First-principles data

With ωB97M-V//ωB97X-D3(BJ), we obtain for the gas-phase dissociative ionization e⁻ + GeCl2I2 → GeCl2I⁺ + I + 2 e⁻ (remark: not checked against measurements) a thermodynamic threshold (T = 0 K) of 10.48 eV.
With scalar-relativistic r2SCAN, we obtain for a pair of neutral Li and Pd atoms in vacuum (lowest electronic state found, unrestricted calculation) a number of unpaired electrons (n_α − n_β) at r = 0.1 Å of 1, a number of unpaired electrons (n_α − n_β) at r = 0.125 Å of 1, a number of unpaired electrons (n_α − n_β) at r = 0.15 Å of 1, a number of unpaired electrons (n_α − n_β) at r = 0.2 Å of 1, a number of unpaired electrons (n_α − n_β) at r = 0.25 Å of 1 and a number of unpaired electrons (n_α − n_β) at r = 0.3 Å of 1.
With r2SCAN-D4//ωB97X-D3(BJ), we obtain for gaseous GaHCl2 (name: dichlorohydridogallium) (remark: this method's mean absolute error is over its lab check's limit) a vertical IP of 11.16 eV.
Calculations on Ti_Si–Si_i defect pair in pentatitanium trisilicide in #193 (lowest-energy configuration found) with r2SCAN yield a ΔV_rel, 144-site supercell of 17.6 Å^3.
With r2SCAN, we obtain for S replacing O (SO) in bixbyite indium sesquioxide (charge +2, atom: In with 5 O at 2.07 to 2.66 Å and 1 S at 2.37 Å, 2.4 Å from the defect) a net Bader charge on In in the ground state of 1.79 e and a Δq_Bader(In) relative to the pristine bulk of -0.14 e.
With HSE06+D3(BJ)//r2SCAN+rVV10, we obtain for W_4 cluster on the clean α-Al2O3(0001) surface (unreacted with the surface) (remark: the same calculation in r2SCAN+rVV10 missed its lab check; the program warned about an electronic state; the flat form isn't level) an energy of the heaped or upright form less the flat-lying form of -0.27 eV.
Calculations on the reaction NiH(tmeda)Cl* → Ni(tmeda)Cl* + H* on Al/Ni-terminated NiAl(110) (tmeda: tetramethylethylenediamine) with harmonic transition-state theory on r2SCAN+rVV10//rev-vdW-DF2 (remark: the same calculation in rev-vdW-DF2 missed its lab check on barriers; further bonds break past the saddle) yield a decadic logarithm of the forward rate coefficient in s⁻¹ at 200 °C of 8.6, a decadic logarithm of the forward rate coefficient in s⁻¹ at 300 °C of 9.4, a decadic logarithm of the forward rate coefficient in s⁻¹ at 400 °C of 10.0 and a base-10 logarithm of the per-site reverse rate constant in s⁻¹ at 300 °C and unit coverages of 10.2.
With r2SCAN, we obtain for interstitial Al in TaN in P-6m2 (remark: not checked against measurements) an Al defect formation energy (reference: elemental bulk Al) of 9.62 eV.
Calculations on the reaction Ru(EtCp)2* → Ru(cyclo[C(CHCH3)CHCHCHCH])(EtCp)* + H* on Ru(10-11) with rev-vdW-DF2 (remark: this method puts whole depositions too far uphill) yield a reaction energy at infinite separation of the adsorbed species of -2.95 eV.
With ωB97X-D3(BJ), we obtain for the formation of Al(SiCl3)(CH3)2 from Al(CH3)2Cl and SiCl2 via gas-phase insertion a change in entropy from reactants to products at 298 K and 1 bar of -166.0 J/(mol K) and a ZPE correction to ΔH_rxn of 5.0 kJ/mol.
Calculations on one calcium atom on an unsupported 1H-MoS2 monolayer with a pair of sulfur vacancies stacked directly above one another in the two faces (where the atom settles on the sheet) with r2SCAN+rVV10 (remark: this method missed its lab check) yield a distance from the sheet's mid-plane of 2.60 Å.
Calculations on a parallel bilayer of HfS2 on ZrS2 with its upper layer shifted 1/6 of the cell's long diagonal from AbC CaB stacking (sites lettered from the bottom, anions in capitals, strained to a common lattice, AbC AbC is at 1/3) with r2SCAN+rVV10 (remark: not checked against measurements) yield a stacking energy relative to AbC AbC of 46.83 meV per unit cell, a van der Waals gap (distance between facing atomic planes) of 3.342 Å and a potential step (top vacuum minus bottom vacuum) of 26.7 mV.
With r2SCAN on r2SCAN+rVV10 geometries, we obtain for a Si atom (in H8NSi3; bonded to 2 H and N, and to O of the surface) of reacted trisilylamine (split into H8NSi3 (on O) and H (on Ga)) on amorphous InGaZnO4 with 6.9 OH per nm² (coverage 0.86 per nm²) (remark: one small patch, and a learned potential made the glass; the surface is metastable, as it has a lower form; other products may be lower) a net Bader charge of the silicon atom in the ground state of 2.90 e, a Q_Bader of Si (final state, incl. core-hole charge) of 2.52 e and a Bader electrons gained by the adsorbate upon core-hole creation (overestimates the charge transfer) of 0.27.
Calculations on the gas-phase ion-pair formation e⁻ + Si(OH)4 → Si(OH)3⁺ + OH⁻ + e⁻ with ωB97M-V//ωB97X-D3(BJ) (remark: not checked against measurements) yield a thermodynamic threshold (T = 0 K) of 10.80 eV.
Calculations on a pair of neutral He and Ta atoms in vacuum (lowest electronic state found, relative to the separated-atom limit) with scalar-relativistic MP2 (remark: not checked against measurements; lacks spin-orbit coupling, which matters here) yield an interaction energy at a separation of 2 Å of 0.564 eV, an interaction energy at a separation of 2.2 Å of 0.414 eV, an interaction energy at a separation of 2.4 Å of 0.301 eV, an interaction energy at a separation of 2.6 Å of 0.208 eV, an interaction energy at a separation of 2.8 Å of 0.136 eV and an interaction energy at a separation of 3 Å of 0.084 eV.
With harmonic transition-state theory on rev-vdW-DF2, we obtain for the decomposition of surface-bound H2 to 2 surface-bound hydrogen atoms on Ir(111) already carrying 16.5 Si per nm² (slab area 1.03 × 10⁻¹⁴ cm² per cell) (remark: this method missed its lab check on clean surfaces' barriers; the layer has a lower arrangement that the search missed; the layer is metastable) a base-10 logarithm of the per-site reverse rate constant in s⁻¹ at 300 °C and unit coverages of -2.0 and a log10 of the reactive sticking probability at 300 °C of -7.0.